First-principles data

- 4H-SiC in P63mc, B on C's site next to interstitial H: r2SCAN meta-GGA (remark: at or just beyond a band edge in HSE06) (0/1+) donor level above the valence band -0.19 eV
- Nb0.75Mn0.25Rh in P4/mmm, random alloy: r2SCAN meta-GGA enthalpy of mixing 2.1 meV/atom, interaction parameter Ω 0.022 eV per shared site, D_calc 10.11 g/cm³, excess volume relative to Vegard's law 0.1 %
- (001)-oriented MnFe₃Al₂ surface in Cmmm, MnAl₂ termination above 3 Fe: r2SCAN meta-GGA vacuum work function 4.61 eV
- (1-10)-oriented Rb₄B₉S₉ surface in P-1, S termination above Rb, from the bulk band edges: HSE06 hybrid DFT conduction band minimum below the vacuum level 1.54 eV